Simulation summary

formula & symmetry & system & method & broken-bond density [per nm²] & longitudinal stiffness coefficient C_nnnn along the plane normal n [GPa] \\
\hline
LiNbO3 & R3c & decohesion between adjacent (01-12) planes, LiNbO3-type lattice, fracture surfaces ending in Li and O respectively, their top layers 0.98 Å apart in the bulk & r2SCAN & 28.3 & 191 \\
TaN & P-6m2 & decohesion between adjacent (11-22) planes, WC-type crystal, split between atomic layers separated by 1.03 Å, exposing tantalum and nitrogen on each side & r2SCAN & 28.7 & 715 \\